Experiment gives the interface of AlN with GaN a conduction band offset of 1.8 eV (in size, approximate value). We ran HSE06 with spin–orbit coupling on AlN/GaN on Al0.125Ga0.875N(0001) and found that its conduction band discontinuity ΔE<sub>c</sub> (positive if higher in GaN) is -1.370 eV, its theoretical bandgap of AlN is 5.149 eV and its theoretical bandgap of GaN is 3.241 eV.
When the Ge<sub>0.53125</sub>Si<sub>0.46875</sub>/Ge<sub>0.75</sub>Si<sub>0.25</sub> interface, pseudomorphic on Si<sub>0.5</sub>Ge<sub>0.5</sub>(110) is calculated with HSE06 with spin–orbit coupling, the conduction band discontinuity ΔE<sub>c</sub> (positive if higher in Ge0.75Si0.25) is 0.083 eV, the valence band discontinuity ΔE<sub>v</sub> (positive if higher in Ge0.53125Si0.46875) is -0.239 eV, the theoretical bandgap of Ge0.53125Si0.46875 is 0.970 eV and the theoretical bandgap of Ge0.75Si0.25 is 0.815 eV.
When the GaP<sub>0.9375</sub>As<sub>0.0625</sub>/Ga<sub>0.875</sub>In<sub>0.125</sub>P interface, pseudomorphic on GaAs<sub>0.125</sub>P<sub>0.875</sub>(110) is calculated with HSE06 with spin–orbit coupling, the conduction band discontinuity ΔE<sub>c</sub> (positive if higher in Ga0.875In0.125P) is -0.043 eV, the valence band discontinuity ΔE<sub>v</sub> (positive if higher in GaP0.9375As0.0625) is -0.009 eV, the theoretical bandgap of GaP0.9375As0.0625 is 2.176 eV and the theoretical bandgap of Ga0.875In0.125P is 2.124 eV.
When the Ga<sub>0.75</sub>Al<sub>0.25</sub>As/AlP<sub>0.5625</sub>As<sub>0.4375</sub> interface, pseudomorphic on GaAs(001) is calculated with HSE06 with spin–orbit coupling, the conduction band discontinuity ΔE<sub>c</sub> (positive if higher in AlP0.5625As0.4375) is -0.343 eV, the valence band discontinuity ΔE<sub>v</sub> (positive if higher in Ga0.75Al0.25As) is 0.622 eV, the theoretical bandgap of Ga0.75Al0.25As is 1.623 eV and the theoretical bandgap of AlP0.5625As0.4375 is 1.902 eV.